Calculated properties

Formula; Case; Theory; Remark; Energy relative to AbC AcA stacking [meV per unit cell]; vdW gap d_vdW (atomic plane to atomic plane) [Å]
antiparallel bilayer of H-WTe2 on PtS2 in AbC BaB stacking; stacking listed bottom to top, anions in uppercase, layers strained to a common in-plane lattice constant; rev-vdW-DF2; "not checked against measurements; sensitive to the choice of valence shells"; 25.25; 3.161